Simulation summary

1. Co5Al5Ga (space group Imm2): MACE-MPA-0 (machine-learned potential) K0 164 GPa
2. V3Ru2Ga2 (space group R-3m): PET-OMAD-S (machine-learned potential) K0 203 GPa
3. Sc4AsTe4 (space group C2/m): DFT (PBEsol) K0 54 GPa
4. V2NiSi2 (space group C2/m): DFT (PBEsol) K0 200 GPa
5. NiPd3Cu2Sn2 (space group Pmmm): DFT (PBEsol) K0 165 GPa
6. Mn2Co2Ni2Au2N (space group Fmmm): SevenNet-l3i5 (machine-learned potential) K0 112 GPa
7. Ti5Zn2Ga5 (space group C2/m): SevenNet-l3i5 (machine-learned potential) K0 113 GPa
8. ZrTl2Ga (space group Fmmm): DFT (r2SCAN) K0 80 GPa
9. Hf6InPb (space group P-6m2): SevenNet-0 (machine-learned potential) K0 107 GPa
10. Pd2Cu3Ga8 (space group Cmmm): DFT (PBEsol) K0 101 GPa
11. Ti4NbN4 (space group I4/m): DFT (PBEsol) K0 265 GPa
12. Ra2SrPtO6 (space group Fm-3m): DFT (PBEsol) K0 111 GPa
13. Ge3Si6C (space group R3m): SevenNet-l3i5 (machine-learned potential) K0 83 GPa
14. Ag4In4Te3Se5 (space group P1): PET-OMat-S (machine-learned potential) K0 40 GPa
15. YRhZn3Cd (space group R3m): DFT (r2SCAN) K0 99 GPa
16. Y3NiGa3Si2 (space group P-62m): PET-OMat-S (machine-learned potential) K0 84 GPa
17. W5Mo2C7 (space group P-6m2): PET-OMAD-S (machine-learned potential) K0 355 GPa
18. Cu2C3S3 (space group P-1): DFT (PBEsol) K0 61 GPa
19. Zn3CoTe4O12 (space group P-1): DFT (PBEsol) K0 108 GPa
20. In3GaAl3N7 (space group Cm): PET-MAD-S 1.6 (machine-learned potential) K0 174 GPa
21. CsRbV2N4 (space group F-43m): hybrid DFT (HSE06) K0 120 GPa
22. rock-salt yttrium antimonide (space group Fm-3m): DFT (r2SCAN) K0 64 GPa [experiment: bulk modulus = 66 GPa (NaCl type)]
23. Co3Pd4Ni (space group P-6m2): MACE-MPA-0 (machine-learned potential) K0 172 GPa
24. NaLiMgCoF6 (space group R3): CAM-B3LYP K0 81 GPa